DFT results

## HfZrPtS₃Se₃ (#8)
r2SCAN results
strong-absorption onset (α = 10 μm⁻¹): 1.542 eV
reflectance at 589 nm: 40.00 %
589 nm refractive index: 4.008
193 nm refractive index: 1.967
193 nm extinction coefficient: 1.755

## PbHgZn2Te4 (P3m1)
r2SCAN results
strong-absorption onset (α = 10 μm⁻¹): 1.550 eV
reflectance at 589 nm: 30.02 %
589 nm refractive index: 3.332
589 nm extinction coefficient: 0.528
193 nm refractive index: 1.352
193 nm extinction coefficient: 2.176

## Sr2Ti3O8 (C2/m)
r2SCAN results
strong-absorption onset (α = 10 μm⁻¹): 3.813 eV
reflectance at 589 nm: 14.92 %
589 nm refractive index: 2.259
589 nm extinction coefficient: 0.000
193 nm refractive index: 2.489
193 nm extinction coefficient: 0.958

## Ba₃PSb (#59)
r2SCAN results
strong-absorption onset (α = 10 μm⁻¹): 1.807 eV
reflectance at 589 nm: 38.61 %
589 nm refractive index: 3.754
589 nm extinction coefficient: 1.363
193 nm refractive index: 1.144
193 nm extinction coefficient: 1.748

## ilmenite-type calcium stannate, +1.5% shear deformation between [11̄00] and [112̄0]
PBEsol results
strong-absorption onset (α = 10 μm⁻¹): 4.045 eV
reflectance at 589 nm: 12.27 %
589 nm refractive index: 2.078
589 nm extinction coefficient: 0.000
193 nm refractive index: 2.428
193 nm extinction coefficient: 0.536

## Lu₃FeO₆ (#36)
HSE06 results
strong-absorption onset (α = 10 μm⁻¹): 4.851 eV
reflectance at 589 nm: 11.17 %
589 nm refractive index: 2.004
589 nm extinction coefficient: 0.000
193 nm refractive index: 2.174
193 nm extinction coefficient: 0.495

## potassium hexabromotitanate (#87)
r2SCAN results
strong-absorption onset (α = 10 μm⁻¹): 2.114 eV
reflectance at 589 nm: 25.62 %
589 nm refractive index: 2.979
589 nm extinction coefficient: 0.433
193 nm refractive index: 1.416
193 nm extinction coefficient: 0.376

## germanium monosulfide (#38), constrained to the SnS lattice
HSE06 results
strong-absorption onset (α = 10 μm⁻¹): 1.808 eV
reflectance at 589 nm: 32.84 %
589 nm refractive index: 3.556
589 nm extinction coefficient: 0.651
193 nm refractive index: 1.532
193 nm extinction coefficient: 2.354
lab value: unstrained GeS (Pnma): refractive index = 3.267 (at 589 nm)

## Ba₃Lu₂S₆ (#139)
HSE06 results
strong-absorption onset (α = 10 μm⁻¹): 3.834 eV
reflectance at 589 nm: 15.72 %
589 nm refractive index: 2.314
589 nm extinction coefficient: 0.000
193 nm refractive index: 2.223
193 nm extinction coefficient: 1.326

## aluminum tetraoxycarbide (#36), under uniaxial strain of +1% in the [100] direction, other dimensions fixed
r2SCANh results
strong-absorption onset (α = 10 μm⁻¹): 5.886 eV
reflectance at 589 nm: 7.689 %
589 nm refractive index: 1.767
589 nm extinction coefficient: 0.000
193 nm refractive index: 2.188
193 nm extinction coefficient: 0.198
lab value: unstrained Al4CO4 (orthorhombic): refractive index = 2.01 (at 589 nm, greatest principal value)

## alpha-selenium dioxide, +4.5% shear deformation between [110] and [001]
rev-vdW-DF2 results
strong-absorption onset (α = 10 μm⁻¹): 3.765 eV
reflectance at 589 nm: 16.27 %
589 nm refractive index: 2.352
589 nm extinction coefficient: 0.000
193 nm refractive index: 1.529
193 nm extinction coefficient: 1.368
lab value: unstrained SeO2 (P42/mbc): refractive index = 1.76 (at 589 nm)

## Bi2TeO6 (Cmce), at 9 GPa
DD-r2SCANH results
strong-absorption onset (α = 10 μm⁻¹): 4.695 eV
reflectance at 589 nm: 14.52 %
589 nm refractive index: 2.231
589 nm extinction coefficient: 0.000
193 nm refractive index: 2.929
193 nm extinction coefficient: 0.522

## chalcopyrite CuBSe₂ (#122), ε_biax = -0.5% in the (100) plane
HSE06 results
strong-absorption onset (α = 10 μm⁻¹): 3.670 eV
reflectance at 589 nm: 23.05 %
589 nm refractive index: 2.847
589 nm extinction coefficient: 0.000
193 nm refractive index: 2.147
193 nm extinction coefficient: 1.876

## cubic RbCdF3 (Pm-3m)
evGW0@r2SCAN results
strong-absorption onset (α = 10 μm⁻¹): 8.795 eV
reflectance at 589 nm: 3.034 %
589 nm refractive index: 1.422
589 nm extinction coefficient: 0.000
193 nm refractive index: 1.498
193 nm extinction coefficient: 0.000

## BaZn2As2 (P-3m1), -2% biaxial strain in the (0001) plane
HSE06 results
strong-absorption onset (α = 10 μm⁻¹): 1.771 eV
reflectance at 589 nm: 39.53 %
589 nm refractive index: 4.078
589 nm extinction coefficient: 1.091
193 nm refractive index: 1.294
193 nm extinction coefficient: 2.426

## InAl₅As₄P₂ (#156), at a pressure of 6 GPa
WC results
strong-absorption onset (α = 10 μm⁻¹): 2.813 eV
reflectance at 589 nm: 32.32 %
589 nm refractive index: 3.635
589 nm extinction coefficient: 0.026
193 nm refractive index: 1.233
193 nm extinction coefficient: 2.760

## CuGa₄AlTe₈ (#111)
PBEsol results
strong-absorption onset (α = 10 μm⁻¹): 1.460 eV
reflectance at 589 nm: 37.88 %
589 nm refractive index: 3.878
589 nm extinction coefficient: 1.084
193 nm refractive index: 1.240
193 nm extinction coefficient: 2.270

## stillwellite-type lead borophosphate
r2SCAN results
strong-absorption onset (α = 10 μm⁻¹): 5.513 eV
reflectance at 589 nm: 9.390 %
589 nm refractive index: 1.884
589 nm extinction coefficient: 0.000
193 nm refractive index: 2.390
193 nm extinction coefficient: 0.511

## BaAl₂TiO₆ (#148), constrained to the BaAl₂HfO₆ lattice
DD-r2SCANH results
strong-absorption onset (α = 10 μm⁻¹): 6.208 eV
reflectance at 589 nm: 7.551 %
589 nm refractive index: 1.758
589 nm extinction coefficient: 0.000
193 nm refractive index: 2.484
193 nm extinction coefficient: 0.459

## cubic double perovskite strontium aluminum tantalate, +2% uniaxial deformation along [110]
r2SCAN results
strong-absorption onset (α = 10 μm⁻¹): 4.841 eV
reflectance at 589 nm: 12.64 %
589 nm refractive index: 2.103
589 nm extinction coefficient: 0.000
193 nm refractive index: 1.636

## Sr2SnO4 (P42/ncm), +0.5% uniaxial strain along [001]
r2SCAN results
strong-absorption onset (α = 10 μm⁻¹): 4.759 eV
reflectance at 589 nm: 10.24 %
589 nm refractive index: 1.941
589 nm extinction coefficient: 0.000
193 nm refractive index: 2.451
193 nm extinction coefficient: 0.582

## Pb₄CdSeTe₄ (#139)
r2SCAN results
strong-absorption onset (α = 10 μm⁻¹): 1.506 eV
reflectance at 589 nm: 59.16 %
589 nm refractive index: 5.809
589 nm extinction coefficient: 3.246
193 nm refractive index: 1.284
193 nm extinction coefficient: 1.339

## CaFeSb2O6 (R3), on the lattice of CaFeBi2O6
OFR2 results
strong-absorption onset (α = 10 μm⁻¹): 2.055 eV
reflectance at 589 nm: 28.40 %
589 nm refractive index: 3.155
589 nm extinction coefficient: 0.602
193 nm refractive index: 1.840
193 nm extinction coefficient: 1.460

## PdGeS (#29), ε_biax = +1.5% in the (010) plane, all other strains zero
HSE06 results
strong-absorption onset (α = 10 μm⁻¹): 1.242 eV
reflectance at 589 nm: 47.33 %
589 nm refractive index: 4.724
589 nm extinction coefficient: 1.764
193 nm refractive index: 1.653
193 nm extinction coefficient: 1.835

## cubic magnesium germanide, -1% uniaxial deformation along [001]
HSE06 results
strong-absorption onset (α = 10 μm⁻¹): 2.348 eV
reflectance at 589 nm: 41.21 %
589 nm refractive index: 4.582
589 nm extinction coefficient: 0.135
193 nm refractive index: 0.690
193 nm extinction coefficient: 2.363
lab value: unstrained Mg2Ge (Fm-3m): refractive index = 3.9 (at 550 nm, approximate value)

## Ag₃GeF₇ (#160)
r2SCANh results
strong-absorption onset (α = 10 μm⁻¹): 3.998 eV
reflectance at 589 nm: 7.380 %
589 nm refractive index: 1.746
589 nm extinction coefficient: 0.000
193 nm refractive index: 1.569
193 nm extinction coefficient: 0.294

## MgAl₂SnO₆ (#164), at a pressure of 1.5 GPa
r2SCAN+D3(BJ) results
strong-absorption onset (α = 10 μm⁻¹): 5.468 eV
reflectance at 589 nm: 8.798 %
589 nm refractive index: 1.837
589 nm extinction coefficient: 0.093
193 nm refractive index: 1.989
193 nm extinction coefficient: 0.298

## BaGeAs2O8 (C2/m), +1.6% biaxial strain in the (001) plane
PBEsol results
strong-absorption onset (α = 10 μm⁻¹): 4.222 eV
reflectance at 589 nm: 10.83 %
589 nm refractive index: 1.981
589 nm extinction coefficient: 0.000
193 nm refractive index: 1.990
193 nm extinction coefficient: 0.586

## CdHg₃Zn₃S₇ (#160)
HSE06 results
strong-absorption onset (α = 10 μm⁻¹): 2.860 eV
reflectance at 589 nm: 20.81 %
589 nm refractive index: 2.651
589 nm extinction coefficient: 0.246
193 nm refractive index: 2.840
193 nm extinction coefficient: 1.256

## AgH₄WNSe₄ (#82)
DD-RSH-CAM results
strong-absorption onset (α = 10 μm⁻¹): 2.572 eV
reflectance at 589 nm: 24.38 %
589 nm refractive index: 2.950
589 nm extinction coefficient: 0.000
193 nm refractive index: 1.905
193 nm extinction coefficient: 1.400

## KInS₂ (#33)
HSE06 results
strong-absorption onset (α = 10 μm⁻¹): 3.849 eV
reflectance at 589 nm: 13.68 %
589 nm refractive index: 2.174
589 nm extinction coefficient: 0.000
193 nm refractive index: 2.538
193 nm extinction coefficient: 1.484

## Cs₂RbAsF₆ (#225)
PBEsol results
strong-absorption onset (α = 10 μm⁻¹): 4.518 eV
reflectance at 589 nm: 6.856 %
589 nm refractive index: 1.710
589 nm extinction coefficient: 0.000
193 nm refractive index: 1.702
193 nm extinction coefficient: 0.008